Computed values

rhombohedral SnAl₂CdO₆ (R3), neutral cadmium antisite on the aluminum site (site 1 of 2), 40-atom cell, from the pure elements by DFT-r2SCAN (remark: doubtful) -> defect formation enthalpy ΔHf 7.82 eV
hexagonal Zn₃CuAgLa (P6̄m2), neutral interstitial helium, 36-atom cell, from the pure elements by DFT-PBEsol -> defect formation enthalpy ΔHf 1.19 eV
KLiPdCl6 (P312), neutral Cl interstitial, 27-atom cell, from the pure elements by DFT-r2SCAN -> defect formation enthalpy ΔHf 0.80 eV
orthorhombic Ga₂SrB₂O₇ (Cmcm), neutral interstitial gallium, 48-atom cell, from the pure elements by DFT-PBEsol -> defect formation enthalpy ΔHf 4.62 eV
tetragonal Sc₂Sr₂BaO₆ (I4/mmm), neutral scandium antisite on the strontium site, 33-atom cell, from the pure elements by DFT-r2SCAN -> defect formation enthalpy ΔHf 0.84 eV
orthorhombic Ti₄N (Cmmm), neutral interstitial nitrogen, 30-atom cell, Ti-rich by AM05 (remark: doubtful: it includes the strain energy of another functional's geometry) -> defect formation enthalpy ΔHf -0.43 eV
orthorhombic W₃Ta₂C₅ (Amm2), neutral tungsten vacancy (site 2 of 2), 30-atom cell, from the pure elements by BLYP (remark: doubtful: it includes the strain energy of another functional's geometry) -> defect formation enthalpy ΔHf 3.97 eV
trigonal SnSSe (P3m1), neutral selenium antisite on the sulfur site (site 3 of 4), 36-atom cell, from the pure elements by r2SCAN+D3(BJ) -> defect formation enthalpy ΔHf 0.17 eV
Y5Rh2Au (Fmmm), neutral Rh vacancy, 32-atom cell, from the pure elements by DFT-PBEsol -> defect formation enthalpy ΔHf 2.41 eV
NaTl2AlF6 (Fm-3m), neutral Al vacancy, 40-atom cell, from the pure elements by DFT (LDA) (remark: doubtful: it includes the strain energy of another functional's geometry) -> defect formation enthalpy ΔHf 12.89 eV
rhombohedral NbRb₃SeTe₃ (R3m), neutral niobium vacancy, 32-atom cell, from the pure elements by PET-OMat-S (machine-learned potential) -> defect formation enthalpy ΔHf 2.74 eV
trigonal TiNb₃C₂Ge₂ (P3m1), neutral titanium antisite on the niobium site (site 2 of 3), 32-atom cell, from the pure elements by r2SCAN+SOC (remark: doubtful: it includes the strain energy of another functional's geometry) -> defect formation enthalpy ΔHf -0.61 eV